Task: estimate the RPBE on rescaled r²SCAN geometries result for interstitial N diffusion in tetragonal niobium trialuminide (NbAl₃) in I4/mmm (remark: not checked against measurements).
Answer: classical (001) in-plane migration barrier (no ZPE) 1.17 eV and ZPE-corrected (001) in-plane migration barrier (ZPE from r2SCAN) 1.16 eV

Q: What does r²SCAN+rVV10 on rescaled r²SCAN geometries give for interstitial S diffusion in trigonal ditantalum nitride (Ta₂N) in P-31m (stable configuration: substitutional S on the N sublattice plus the ejected N atom) (remark: not checked against measurements; the lowest interstitial has a host atom off its site, which may take a high barrier to reach; in the undisturbed crystal it would dissolve less, bind to vacancies more strongly and perhaps move faster; reaching this path from the most stable site may cost more)?
A: The classical (001) in-plane migration barrier (no ZPE) is 1.73 eV and the ZPE-corrected (001) in-plane migration barrier (ZPE from r2SCAN) is 1.69 eV.